At the r2SCAN meta-GGA level, the (001) surface plane of tetragonal YC$_{2}$ (thickness t = 9.2 Å) shows a surface energy of 1.2 J m⁻². At the DFT-LDA level, a Sn-on-Nb substitution (Sn$_{\mathrm{Nb}}$) (site 1 of 4) in Nb$_{6}$WIr intermetallic (space group Amm2, orthorhombic) (site fraction 1/24) shows a density of states N(E) averaged over approximately E$_{F}$ ± 0.4 eV of 0.693 states/eV per atom. According to r2SCAN meta-GGA, Pd$_{9}$NiSn$_{2}$ intermetallic (space group P4/mmm, tetragonal) (remark: not the ground state; doubtful) has a density of states N(E) averaged over approximately E$_{F}$ ± 0.4 eV of 0.993 states/eV per atom. According to EAM (force field), FeCoPdNi intermetallic (space group P4mm, tetragonal) has a C44 of 100.4 GPa, a Voigt-Reuss-Hill Poisson ratio ν$_{VRH}$ of 0.352, an aggregate compressional wave velocity V$_{P}$ of 5.005 km/s, a transverse elastic wave velocity in the polycrystal of 2.393 km/s and an elastic Debye temperature θ$_{D}$ of 348.0 K. According to r2SCAN meta-GGA, a Hf-on-Yb substitution (Hf$_{\mathrm{Yb}}$) (9-fold site) in Yb$_{5}$Ag$_{3}$ intermetallic (space group Fmmm, orthorhombic) (site fraction 1/20) (remark: doubtful) has a density of states N(E) averaged over approximately E$_{F}$ ± 0.4 eV of 0.618 states/eV per atom. At the r2SCAN meta-GGA level, Co substituting for Pd in MnP-type PdSi (space group Pnma) (1 in 16) shows a substitutional energy of 0.3 eV. At the DFT (PBEsol) level, CuInCrS$_{4}$ (copper indium chromium sulfide) (space group Imma, orthorhombic) shows a density of states N(E) averaged over approximately E$_{F}$ ± 0.4 eV of 0.560 states/eV per atom, a spin polarization around the Fermi energy of 52.19 % and a highest spin magnetic moment among all atomic sites of 2.450 μ_B. At the HSE12s level, an Au-on-Ag substitution (Au$_{\mathrm{Ag}}$) (next to 3 In and 6 Sr) in SrAgIn intermetallic (space group P31m, trigonal) (site fraction 1/9) shows a density of states N(E) averaged over approximately E$_{F}$ ± 0.4 eV of 0.516 states/eV per atom. At the r2SCAN meta-GGA level, the neutral Cu interstitial (Cu$_{\mathrm{i}}$) in FrRuF$_{6}$ (francium ruthenium fluoride) (space group R-3m, rhombohedral) (supercell size: 24 atoms) shows a net spin magnetization integrated over the cell of 8 μ_B and a highest spin magnetic moment among all atomic sites of 1.824 μ_B. At the mTASK level, the (100) surface of MgCd2Se3 (space group C2/m) (11.8 Å film) shows an E$_{vac}$ − E$_{CBM}$ of 3.1 eV. At the SevenNet-l3i5 (machine-learned potential) level, Ga$_{4}$Al$_{2}$N$_{3}$As$_{2}$P (space group R3, rhombohedral) shows a bulk modulus B$_{0}$ of 74 GPa. At the r2SCAN meta-GGA level, a Ti-on-Sc substitution (Ti$_{\mathrm{Sc}}$) (site 2 of 3) in monoclinic Sc$_{2}$O$_{3}$ (site fraction 1/18) shows a cell length a of 13.24 angstrom, a b lattice parameter of 3.183 angstrom, a cell length c of 7.973 angstrom, a mean distance between the dopant and its 6 nearest neighbours of 2.083 angstrom and a lattice volume change on a per-atom basis of -0.509 %.